Calculated properties

With r²SCAN+rVV10, we obtain for an isolated slab with 5 metal-atom layers built from bulk P42/nmc HfO$_{2}$ in the (101) orientation (planes indexed using lattice constants 3.6, 3.6, 5.2 Å, after adsorption of 4 HF on each face of the 45 Å² cell) (remark: not checked against measurements; the bare film is only metastable; it may have no barrier to the lower form; only metastable) an E$_{ads}$ per HF on the clean slab (negative if exothermic) of -1.751 eV.
Calculations on a vacuum-separated ZrO$_{2}$ (001) slab containing 6 cation planes and constructed from the non-centrosymmetric orthorhombic structure (space group Pca2_1) (polar axis c, with 2 × (OH⁻ added on the positive face and H⁺ added on the negative face) per 27 Å² cell, faces named by its polarization as cut) with r²SCAN+rVV10 (remark: not checked against measurements; the film left that phase as it relaxed, and what it became depends on the search; rough, as the bare film leaves this phase) yield an adsorption energy ΔE$_{ads}$ of H$_{2}$O on the bare slab, normalized per pair of surface charges added (negative if stabilizing) of -2.123 eV.